DFT results

LDA run on ordered In0.5Ga0.5As0.25Sb0.75 (R3m), point defect Pb_In (site 2 of 2), 1 in every 8 substituted finished: density of electronic states g(E) within roughly 0.4 eV on either side of the Fermi level = 0.116 states/eV per atom
r2SCAN+D3(BJ) run on In3P2As (P3m1), (11-20) slab, slab thickness = 6.4 Å finished: ionization potential = 5.32 eV
PBE run on BiSbSe3 (Pnma), (100) slab, slab thickness = 17.4 Å (remark: doubtful: the cell may not be fully relaxed) finished: film thickness measured between the outermost atomic centers = 18.34 angstrom
LDA run on MoFe2B4 (Immm) finished: calculated energy gap = 0.00 eV
LDA run on ordered ZnInSe1.5S0.5 (P4/mmm) finished: formation energy per atom = -0.46 eV per atom
MACE-MPA-0+D3(BJ) (machine-learned potential) run on InAl2GaO6 (R3) finished: volume per atom = 9.9 Å³/atom
MACE-MPA-0 (machine-learned potential) run on ordered Mg0.75Zn0.25O (P4/mmm) finished: volume per atom = 9.8 Å³/atom
LDA run on Pt2Bi3 (P63/mmc), point defect Pb_Bi (4-fold site), 16.7% Pb-doped finished: density of electronic states g(E) within roughly 0.4 eV on either side of the Fermi level = 0.493 states/eV per atom
PBE+D3(BJ) run on 1T-platinum(IV) selenide (P-3m1) finished: density of electronic states g(E) within roughly 0.2 eV on either side of the Fermi level = 0.239 states/eV per atom, average Fermi velocity = 4.747 10⁵ m/s
r2SCAN run on HfSi3O8 (Immm) finished: formation energy per atom = -2.92 eV per atom
PBEsol run on YSc3In2P2N4 (C2/m) finished: density of electronic states g(E) within roughly 0.4 eV on either side of the Fermi level = 0.155 states/eV per atom
r2SCAN run on Ga6P5As (P3m1), neutral P vacancy (site 2 of 5), 36-atom cell finished: average outward movement of the atoms coordinating the defect site = -0.178 angstrom, largest atomic shift in the host crystal = 0.254 angstrom
PBE run on L10 NiZn, (110) slab, slab thickness = 9.6 Å finished: density of electronic states g(E) within roughly 0.2 eV on either side of the Fermi level = 0.451 states/eV per atom
PBE+D3(BJ) run on chalcopyrite CGSe (I-42d), (110) slab, slab thickness = 7.8 Å finished: electron affinity (EA) = 3.88 eV [lab value: CuGaSe2 (I-42d): electron affinity = 4 eV]
PBEsol run on HfTi3N4 (Pm-3m), neutral O interstitial, 32-atom cell finished: density of electronic states g(E) within roughly 0.4 eV on either side of the Fermi level = 0.400 states/eV per atom
PET-OMAD-S (machine-learned potential) run on BiNbTe4 (Pmn21) finished: minimum optical phonon frequency ω_min at the Γ point (imaginary modes negative) = 21.10 cm⁻¹
HSEsol run on lithium vanadium oxyfluoride, slab model of the (100) surface, ~9 Å thick, indexed on the ordered crystal's axes finished: calculated energy gap = 0.00 eV
PET-OMat-S (machine-learned potential) run on ordered LaNi2Si1.5Ge0.5 (Amm2) finished: S-wave velocity of the polycrystalline material = 2.800 km s⁻¹, ΘD (elastic) = 364.7 K
r2SCAN+D3(BJ) run on ZrSn3S8 (P2/m) finished: unit-cell parameter a = 8.629 angstrom, lattice constant b = 3.657 angstrom, c lattice constant = 8.775 angstrom, mass density = 4.231 g/cc, avg. NN distance rNN = 2.560 angstrom, interaxial angle β in the conventional cell = 94.08 deg
r2SCAN run on WSiC2 (P3m1), (11-20) surface, 7.7 Å film finished: calculated energy gap = 0.00 eV
PBE run on PdP2 (C2/c), (100) surface, 8.8 Å film finished: work function Φ = 5.11 eV
LDA run on CsKCl2 (P4/mmm) finished: B0 = 26 GPa
PBE run on IrRh2Al3 (C2/m), (001) slab, slab thickness = 12.6 Å (remark: doubtful: it includes the strain energy of another functional's geometry) finished: E_surf = 1.85 J/m^2
vdW-DF-cx run on cadmium diarsenide (I4122), point defect Cd_i⁰, arsenic-rich, 24 atoms/cell (remark: doubtful: it includes the strain energy of another functional's geometry) finished: E_form = 0.92 eV
PBEsol run on Fe3Ni (Cmmm), (010) slab, slab thickness = 7.8 Å finished: work function Φ = 4.92 eV
LDA run on Ge4Si3C (R3m), (11-20) slab, slab thickness = 3.7 Å (remark: doubtful: it includes the strain energy of another functional's geometry) finished: E_surf = 0.75 J/m^2
PBE run on tetragonal scheelite KO4I, point defect Se_I, 1 in every 4 substituted (remark: doubtful) finished: mean dopant–neighbour distance over the 4 closest atoms = 1.675 angstrom, relative variation of the volume per atom = -1.060 %
r2SCAN run on rocksalt hafnium(IV) carbide, (001) slab, slab thickness = 4.6 Å finished: density of electronic states g(E) within roughly 0.2 eV on either side of the Fermi level = 0.097 states/eV per atom
r2SCAN run on ordered InAl0.5Ga0.5S3 (P1) finished: electron band mass = 0.30 m_0
PBE+D3(BJ) run on arsenious sulfide (P-1), 2D sheet, 2L finished: avg. NN distance rNN = 2.285 angstrom, thickness between the outermost atoms = 7.383 angstrom, mean spacing of neighbouring layers = 4.831 angstrom
RPBE run on indium mononitride, slab model of the (11-20) surface, thickness ~7 Å, Sc replacing the outermost In atoms finished: electron affinity (EA) = 2.31 eV
PBE run on ordered Cs0.5K1.5AgBi (Pm) finished: volume per atom = 39.5 Å³/atom